Compound	Method	Remark	dTS(Si-I), breaking bond [angstrom]	Magnitude of the imaginary vibrational wavenumber at the saddle point, slab kept rigid [cm^-1]	q_ads(TS), net Bader charge [e]	ZPE correction to the forward barrier [eV]
SiFI3(ads) → SiFI2(ads) + I(ads) on Si-terminated Mo3Si(110)	rev-vdW-DF2	the barrier may be too low, as DFT didn't follow the whole path	3.37	37	-0.64	-0.01
I atom transfer from adsorbed SiIN(CH3)2 to the Si-terminated (112) surface of tetragonal WSi2, leaving SiN(CH3)2*	rev-vdW-DF2	-	2.68	27	-0.48	-0.01
SiI3CH2CHCH2* → SiI2CH2CHCH2* + I* step on the Ni-terminated δ-Ni2Si(100) slab (axes b < a < c)	rev-vdW-DF2	-	2.64	63	-0.16	-0.02
loss of one I atom from adsorbed SiI2 to the surface, forming SiI* and I*, on Si-terminated TiSi2 (C54) (111)	rev-vdW-DF2	-	3.45	56	-0.52	-0.01